{"compound": "Te solute atom in the Σ9 (221)/[11̄0] symmetric tilt GB of face-centred cubic Cu", "system": "0.77 nm² per solute atom", "method": "PBEsol", "remark": "the same calculation in r2SCAN missed its lab check", "segregation energy at the preferred site with respect to the substitutional position in bulk Cu (negative = exothermic) [eV]": -0.49}